Computed values

HISS + one-dimensional multiphonon theory with HSE06 coupling predicts that the vacancy-S pair (V_Si–S_C) in 4H-CSi (hk pair with h on the C sublattice and k on the Si sublattice, net magnetic moment 2 μB when the charge is 0 and 1 μB when it is -1) (remark: the spin is unsure; from an extrapolated curve; other routes probably dominate; such values missed their lab check badly, and real capture can be far faster) has a direct multiphonon capture cross-section at 300 K (hole capture at charge -1) of 7.6e-23 cm². r2SCAN + one-dimensional multiphonon theory with HSE06 coupling gives the Mn-Ca pair (Mn_Ga–Ca_Ga) in wurtzite GaN (net spin moment: 2 μB for charge +1, 3 μB for charge 0) (remark: from an extrapolated curve; such values missed their lab check badly, and real capture can be far faster) a direct multiphonon capture cross-section at 300 K (hole capture at charge 0) of 1.6e-14 cm². r2SCAN + one-dimensional multiphonon theory with HSE06 coupling predicts that an As dopant on an O site in α-Al₂O₃ (net magnetization 0 μB (q = +3), 1 μB (q = +2), metastable geometry for q = +3) (remark: it has rearranged away from the named sites; one charge is never the lowest (negative U); from an extrapolated curve; other routes probably dominate; such values missed their lab check badly, and real capture can be far faster) has a direct multiphonon capture cross-section at 300 K (electron capture at charge +3) of 3.4e-24 cm².